polar Pca2₁ phase of HfO2 with 6.25 cat.% Lu and 6.25 cat.% Nb, stress-free, one quasi-random Hf28Lu2Nb2O64 cell, uniform polarization reversal with oxygen crossing the cation planes, through Pbcm
functional: GGA-PBEsol
remark: the same calculation in r2SCAN+rVV10 missed its lab check; real films switch at far lower fields
intrinsic coercive field from the path's steepest slope (forward): 17.9 MV/cm
intrinsic coercive field from the path's steepest slope (backward): 17.9 MV/cm

substrate-free ZrO2 film with a thickness of 4 cation layers, cut parallel to the (001) plane of the polar Pca21 crystal, polar axis c, with 2 H2O taken up on each face and 1 × (H⁺ taken off on the positive face and H⁺ added on the negative face) per 27 Å² cell
functional: LDA on r²SCAN+rVV10 geometries
remark: not checked against measurements
surface energy (mean of both faces, relative to the crystal and free H2O at 0 K): -0.60 J/m²
energy relative to the bulk monoclinic (P21/c) phase and free H2O at 0 K: -211.5 meV per cation
energy of the crystal that it was cut from relative to the bulk monoclinic (P21/c) phase: 40.1 meV per cation

amorphous InGaZnO4 surface with an OH density of 6.9 nm⁻², reaction O-H* + Ru(tmm)(CO)3 → O-Ru(CO)3(tmm·H)* (Ru(tmm)(CO)3 = tricarbonyl(trimethylenemethane)ruthenium), 1.16 nm² cell, gas at 10 Pa
functional: transition-state theory on optB88-vdW//r²SCAN+rVV10
remark: r2SCAN+rVV10 missed its lab check on sticking probabilities; a lower path may exist; one patch of a glass that a learned potential made; the saddle may be that of another motion; the slab has a lower form
Arrhenius activation energy of the reaction from the adsorbed state (250 °C): 1.07 eV
log10 of the rate constant of the reaction from the adsorbed state in s⁻¹ (250 °C): 2.1
log10 of the reverse rate constant in s⁻¹ (250 °C): 3.4
log10 of the forward rate per site in s⁻¹, ignoring the reverse reaction (250 °C): -2.8

D019 MoRh3 (P63/mmc), r2SCAN structure
functional: HSE06 + Boltzmann transport with a constant mean free path
remark: the same calculation in r2SCAN missed its lab check
ordinary weak-field Hall coefficient at 295 K (negative if electron-like) (field along a): 0.337 ×10⁻¹⁰ m³/C
ordinary weak-field Hall coefficient at 295 K (negative if electron-like) (field along c): 2.09 ×10⁻¹⁰ m³/C
ordinary weak-field Hall coefficient at 295 K (negative if electron-like) (averaged over directions): 0.923 ×10⁻¹⁰ m³/C

cubic gallium arsenide, C_Ga
functional: DD-RSH-CAM
remark: this method missed its lab check
highest stable charge: 1 e
lowest stable charge: -1 e

Si(100) (2×1) reconstructed surface with every dimer atom capped by one H, reaction PH2(tBu) → PH2* + tBu* (opening one of the surface's Si-Si bonds; PH2(tBu) = (tert-butyl)phosphine), 1.18 nm² cell, gas at 10 Pa
functional: transition-state theory on rev-vdW-DF2//r²SCAN+rVV10
remark: this method missed its lab check on sticking probabilities; with estimated vibrations
log10 of the rate constant of the reaction from the adsorbed state in s⁻¹ (250 °C): -7.5

clean Co(0001), reaction MoO2Cl2 → MoO2Cl* + Cl* at a full inhibitor layer of (dimethylamino)trimethylsilane (bound by SiMe3(NMe2) → SiC5H14N* + ½ H2; 2.0 per nm²), 1.47 nm² cell, gas at 10 Pa
functional: transition-state theory on optB88-vdW//r²SCAN+rVV10
remark: not checked against measurements; from a constrained structure, not a true saddle; the product can fall back, so it assumes a further step that takes 1 s; with estimated vibrations
log10 of the net rate per site in s⁻¹, ignoring competing reactions (250 °C): 2.9
log10 of the net rate per site in s⁻¹, ignoring competing reactions (400 °C): 2.3
log10 of the net rate per site in s⁻¹, ignoring competing reactions (550 °C): 1.9

Mo-substituted orthorhombic Pca2_1 Hf0.5Zr0.5O2 (Mo on 12.5% of cation sites) compensated by vacancies on 6.25% of cation sites, stress-free, one quasi-random Zr14Hf12Mo4O64 cell, single domain, axis 1 the long one and 3 along the polarization as counted from fluorite
functional: r²SCAN
remark: not checked against measurements; the polar phase is strongly distorted
elastic constant C44: 49 GPa
elastic constant C55: 25 GPa
elastic constant C66: 68 GPa